compound; symmetry; system; functional; remark; result
clean GaP(110); -; "etch step *GaCl + HCl(g) → *GaCl-Cl + H (on 1 P), where Cl is shared with Ga (HCl splitting its H-Cl bond; once the site has reacted with 1 HCl), surface area of 1.25 nm² per cell"; ωB97M-V//r²SCAN+rVV10; not checked against measurements; "E_ads before reaction (negative = bound) -0.64 eV; reaction energy relative to the separated reactants -0.55 eV"
NbN; P-6m2; solute Ge atoms, element-rich limits at μi = μi(pure element) or where a vacancy formation energy reaches zero, other compounds neglected; PBEsol on r²SCAN geometries; the same calculation in r2SCAN missed its lab check; "activation energy for Nb-vacancy-mediated diffusion at equilibrium under Nb-rich conditions, referenced to the most stable site 6.61 eV; N-rich equilibrium activation enthalpy of diffusion via V_Nb, with its most stable site as the zero of energy 3.32 eV"
amorphous Ni36Al24O40; -; melt-quenched, begun with parallel moments; r²SCAN on PBEsol geometries; "its elements have begun to separate, so it may depend on the cell's size; one sample has a void; this functional tends to overestimate metals' moments; a learned potential made the glass"; DOS at the Fermi level 0.33 states/(eV atom)
amorphous Ga-Zn mixed oxide with a molar Ga-to-Zn ratio of 5:1; -; "Ga atom (with a share of the trapped electrons; neighbours O at 1.91, 1.92, 2.10 and 2.17 Å; nearest metal Ga at 2.40 Å; 4.66 Å from the defect) at interstitial H (charge -1; as a hydroxyl; nearest metals Ga at 2.3 Å, Ga at 2.4 Å, Ga at 2.4 Å, Zn at 2.7 Å and Ga at 3.1 Å)"; r²SCAN ΔSCF; "not checked against measurements; a learned potential made the glass; metals trap two of the electrons; includes a lasting rearrangement of the glass; without the cell's charged background, about 0.2 eV higher per unit of positive charge"; Ga 2p XPS binding energy shift vs. the mean over Ga atoms in the defect-free film -0.44 eV
H-passivated Si0.5Ge0.5(100)-2×1 surface with one H atom per dimer atom; -; band of the bend of GeH bonded to three Si (2 modes per cell) at the reacting site after the step Si-H* + MoO2Cl2 → Si-MoO2Cl* + HCl, in-plane cell area of 1.2 nm²; PBEsol; "not checked against measurements; one random arrangement of the alloy; the product may have lower forms"; IR intensity per cell from the dynamic dipole normal to the surface 0.0 km/mol
amorphous In-Ga-Zn oxide (In:Ga:Zn = 2:3:1); -; "O atom (bonded to 1 In and 2 Ga; 2.46 Å from the defect) at an O vacancy with one H 4.2 Å away (charge -1; as H on metal; the missing O was bonded to 2 In and 2 Ga; the metals nearest to the vacant site are In at 1.6 Å, Zn at 1.8 Å, Ga at 1.9 Å, Ga at 3.1 Å and Ga at 3.6 Å)"; r2SCAN; "not checked against measurements; a learned potential made the glass; it may ionize in a larger cell; metals trap two of the electrons, and in HSE06 such forms are almost never as stable as charge +1; without the cell's charged background, about 0.2 eV higher per unit of positive charge; with the core hole its sign may differ"; "initial-state ΔBE(O 1s) vs. the O mean in the defect-free film -0.37 eV; initial-state contribution to the O 1s binding energy shift, referenced to the same atom with no defect present -0.46 eV"
alpha-Al2O3; R-3c; complex of a missing oxygen atom and gallium on the aluminum site, spin magnetic moments of 1 and 0 μB in charge states +1 and 0, respectively; HSE06; one charge is never the lowest (negative U); "mass-weighted structural difference ΔQ = (Σ mi ΔR_i²)^½ between charge states +1 and 0 4.10 amu^½ Å; maximum ionic displacement between the +1 and 0 charge states 0.47 Å"
reaction Co(tmeda)Cl2* → Co(tmeda)Cl* + Cl* on Co/Si-terminated CoSi(100) precovered with 14.1 Si per nm²; -; 1.56 nm² cell, tmeda: tetramethylethylenediamine; harmonic transition-state theory on optB88-vdW//rev-vdW-DF2; "the same calculation in rev-vdW-DF2 missed its lab check on clean surfaces' barriers; the surface itself rearranges; may be too fast, as any rise to the separated fragments isn't counted"; log10 of the reactive sticking probability at 300 °C 0.0
amorphous Ga-Zn mixed oxide with a molar Ga-to-Zn ratio of 1:5; -; O atom (of those within 4 Å) whose 1s level changes most at an O vacancy (charge 0); r²SCAN with a full core hole; "such values missed their lab check; a learned potential made the glass; some sites include a lasting rearrangement of the glass"; "centroid of the O K-edge X-ray absorption spectrum from 528 to 548 eV, broadened by 1 eV, aligned to the experimental peak of ZnO and averaged over the 8 O sites coordinated by 1 Ga and 2 Zn 538.72 eV; centroid of the O K-edge X-ray absorption spectrum from 528 to 548 eV, broadened by 1 eV, aligned to the experimental peak of ZnO and averaged over the 6 O sites coordinated by 1 Ga and 3 Zn 538.69 eV; centroid of the O K-edge X-ray absorption spectrum between 528 and 548 eV, broadened by 1 eV, aligned to the experimental peak of ZnO and averaged over the 3 sites where O is coordinated by 3 Zn 538.70 eV; centroid of the O K-edge X-ray absorption spectrum between 528 and 548 eV, broadened by 1 eV, aligned to the experimental peak of ZnO and averaged over the 9 sites where O is coordinated by 4 Zn 538.73 eV; O K-edge onset shift relative to the same atom without the defect, averaged over 28 sites -0.29 eV; shift in the O K-edge onset energy relative to the same atom in the defect-free structure, lowest value among 28 sites -0.61 eV"
vacuum-separated ZrO2 (111) slab containing 6 cation planes and constructed from the non-centrosymmetric orthorhombic structure (space group Pca2_1); -; P ∥ c, 1 OH⁻ (positive face) and 1 H⁺ (negative face) per 46 Å² cell, with 2 Gd in place of Zr and 1 missing O, dopants in the −P face's outermost cation layer; r²SCAN+rVV10; "not checked against measurements; includes a lasting rearrangement of the host; sensitive to the arrangement of H"; doping-induced change in the vacuum level difference (positive polar surface minus negative polar surface) 0.73 eV
a shorted capacitor of polar (Pca21) ZrO2 (001) between NiAl(110) electrodes; -; 8 cation planes thick, CsCl-type NiAl strained to fit the film, abrupt single-domain model, polarization counted from cubic fluorite; PBEsol on r²SCAN+rVV10 geometries; "the same calculation in r2SCAN+rVV10 missed its lab check; the electrode is strained by up to 7.8%; an electrode reconstructed; includes any change in the interface's bonding"; change in electron barrier height on polarisation reversal (pointing away from the electrode minus towards it) 0.20 eV
AlN; -; antimony on the nitrogen site, charge +2, spin 1, about Cs symmetry, nucleus: N with 4 Al at 1.85 to 1.92 Å, 3.15 Å from the atom with the most spin, mean of 2 alike; HSE06; -; p contribution to the site's PAW-sphere spin magnetisation 0.068 electrons
perovskite BaZrO3 with 2 Hf for Zr in 8 formula units; -; one quasi-random cell, stress-free, space group Cmcm; PBEsol; "not checked against measurements; its symmetry isn't settled"; "lowest optical phonon frequency at q = 0 (40-atom cell, no non-analytic correction) 23 1/cm; frequency of the hardest optical Γ mode in the 40-atom cell with no LO-TO correction 797 1/cm"
InGaZnO4; P2/m; complex of nitrogen on the oxygen site and nitrogen on the oxygen site, Ga and Zn ordered in rows, charge +2, spin 1, on the O site with 2 Ga and 2 Zn at a mean 1.99 Å and the O site with 3 In and 1 Zn at a mean 2.12 Å, about C1 symmetry, nucleus: N with 1 N at 1.29 Å, 1 Zn at 2.01 Å and 1 In at 2.22 Å, part of the defect and with the most spin; r²SCAN on HSE06 geometries; the ground state is unsure; "¹⁴N nuclear quadrupole coupling constant 0.94 MHz; spin density integrated over the atom's Voronoi cell 0.943 electrons"
ScAl; Pm-3m; magnesium diffusion by exchange with a vacancy, replacing aluminum, with an aluminum-site vacancy as its partner; PBEsol on r²SCAN geometries; "not checked against measurements; the whole cell distorts, so it may depend on the cell's size; an upper bound; activation energies built on it missed their lab check"; "Em (3D) 2.72 eV; maximum saddle-point energy of the dopant-moving jumps, with the lowest dopant–vacancy pair as zero 2.25 eV"
quartz (SiO2); P3_221; complex of arsenic on the silicon site and aluminum on the silicon site, minimum-energy configuration at every charge state; HSEsol; not checked against measurements; "trace of the relaxation volume tensor for q = +1, EF at the VBM 0.9 Å³; ΔV_rel (q = +1, EF = EC) 17.6 Å³"
W2C; P-31m; chromium on the tungsten site; PBEsol on r²SCAN geometries; -; local magnetic moment on Cr 1.05 Bohr magnetons
CH3CH2CH* → CH3CH2C* + H* on Si-terminated HfSi(210) (b < c < a); -; -; r²SCAN+rVV10//rev-vdW-DF2; not checked against measurements; ΔEr (each adsorbed species calculated separately) 0.43 eV
single NO molecule on freestanding graphene with a pore formed by removing one six-carbon ring and capping each of the 6 edge atoms with one H; -; in the physisorbed state; HSE06-D3(BJ) on r²SCAN+rVV10 geometries; -; net spin moment 1 Bohr magnetons
monoclinic HfO2; P21/c; Sc on Hf's site next to Ta on Hf's site, charge 0, atom: O with 1 Ta at 1.93 Å, 1 Hf at 2.08 Å and 1 Sc at 2.23 Å, 1.9 Å from the defect; HSE06 ΔSCF on r²SCAN geometries; such values missed their lab check; "O 1s core-level shift relative to the same site in the perfect crystal 0.16 eV; O 1s core-level shift with respect to the site-averaged pristine bulk value -0.10 eV"
Si dangling-bond defect (nearest neighbors: two O, one Si) near the Si0.75Ge0.25(110)/SiO2 interface with the Si0.75Ge0.25 epitaxially strained to Si; -; 1.4 Å into the amorphous SiO2 from interface 1, total charge 0, reaction: Si• + H2 → Si-H + H; LC-ωPBE; "one path at one site in one model; the same calculation in HSE06 missed its lab check"; reaction energy for infinitely separated reactants and products 0.62 eV
solid PdCl2; Pnnm; etch reaction PdCl2(s) + 2 CF3COOH(g) → Pd(CF3COO)2(g) + 2 HCl(g); HSE06-D3(BJ)//r²SCAN+rVV10; only r2SCAN+rVV10 has a lab check's verdict; overall ΔE per removed atom 2.89 eV
activated complex in the gas-phase protolytic reaction between BCl(OH)2 and H2O that yields B(OH)3 and HCl; -; S = 0 pathway; ωB97X-D3(BJ); -; "unsigned imaginary frequency νi 470 1/cm; Hirshfeld fragment charge (first reactant) -0.24 e"
VSi2; P6_222; one P atom captured by the V monovacancy; RPBE on rescaled r²SCAN geometries; not checked against measurements; "base-10 logarithm of the number of vacancies per host atom needed to bind half of the phosphorus atoms at 100 °C -40.3; base-10 logarithm of the number of vacancies per host atom needed to bind half of the phosphorus atoms at 400 °C -22.8; base-10 logarithm of the number of vacancies per host atom needed to bind half of the phosphorus atoms at 800 °C -14.7"
surface reaction RhF_ad → Rh_ad + F_ad on Zn/Rh(111) (Zn precoverage 11.9 atoms nm⁻²); -; in-plane cell area 1.01 nm²; harmonic transition-state theory on r²SCAN+rVV10//rev-vdW-DF2; "the same calculation in rev-vdW-DF2 missed its lab check on clean surfaces' barriers; the surface itself rearranges; the layer rearranges into a higher form than its reference, and a lower one may exist; the slab's lower magnetic state isn't used"; 300 °C reverse rate constant per site at unit coverages, log10(k/s⁻¹) 12.1
gaseous Hf(OMe)3(PMe3); -; name: trimethoxo(trimethylphosphine)hafnium; ωB97M-V//ωB97X-D3(BJ); not checked against measurements; electron affinity (adiabatic, anion in loosely held pieces) 0.11 eV
SiO2 on a 4H-SiC(1-100) substrate; -; "C atom (bonded to 3 Si at 1.79 to 1.81 Å; 2.8 Å from the defect's centre; 0.8 Å into the 4H-SiC from the interface) at C on Si's site (charge -1; spin moment 1 μB; 2.3 Å into the 4H-SiC from the interface) in a stack"; HSE06; one small model of the interface; ground-state IAO charge of C -1.24 e
GaN; -; complex of calcium on the gallium site and aluminum on the gallium site, charge 0, spin 1/2, about C1 symmetry, nucleus: Ga with 4 N at 1.92 to 1.98 Å, 1.98 Å from the atom with the most spin; PBEsol on HSE06 geometries; -; "⁶⁹Ga quadrupole coupling constant 16.5 MHz; spin density integrated over the atom's Voronoi cell 0.000 electrons"
In dangling bond on an In atom backed by two As and two O, near the interface of Al2O3 with In-terminated InAs(001); -; 1.0 Å into the InAs from interface 1, the upper cation-terminated (001) face of InAs against Al2O3, total charge 0, reaction: In• + H2O → In-OH + H; r2SCAN; "one path at one site in one model; the released atom ends up bonded, not free; the climb out of an intermediate well exceeds this barrier; more than one step, with one saddle converged; not checked against measurements"; reverse activation energy 0.04 eV
reaction HCOOH* → HCO* + OH* on Ru(10-15) precovered with 2.4 Me-amd per nm²; -; 1.69 nm² cell, Me-amd: N,N'-dimethylacetamidinate; rev-vdW-DF2; "this method missed its lab check on clean surfaces' barriers; any barrier to entering the layer is left out"; apparent activation energy relative to the gas-phase reactant -0.56 eV
Zr(CH3CH(CH2)CH3)CpCl2 adsorbed on Al-terminated D023-ZrAl3(110); -; -; optB88-vdW//rev-vdW-DF2; the same calculation in rev-vdW-DF2 missed its lab check; energy of formation from Zr(s), CH4(g), HCl(g) and H2(g) 2.64 eV
fluorinated rutile SnO2(110) (9.3 F/nm²); -; reaction Sn(py)* + 4 F* → Sn vacancy + SnF4(py)(g) (py = pyridine) at a top Sn atom (originally bonded to 5 O and 1 F), surface area of 1.29 nm² per cell; HSE06-D3(BJ)//r²SCAN+rVV10; "not checked against measurements; a state may be metastable; sensitive to the slab's thickness"; ΔE_des of the etch product 3.81 eV